* low-density a-InGaZnO4 model with ρ = 5.24 g·cm⁻³, O atom (bonded to 1 In, 1 Ga and 1 Zn; 2.75 Å from the defect) at an O vacancy holding one H (charge -1; as H on metal; the missing O was bonded to 2 In, 1 Ga and 1 Zn; nearest metals Zn at 1.8 Å, Ga at 1.9 Å, In at 2.0 Å, In at 2.6 Å and In at 3.8 Å): LAK on r²SCAN geometries (remark: such values missed their lab check; a learned potential made the glass; it may ionize in a larger cell; metals trap two of the electrons, and in HSE06 such forms are almost never as stable as charge +1) ¹⁷O QCC (C_Q) 4.13 MHz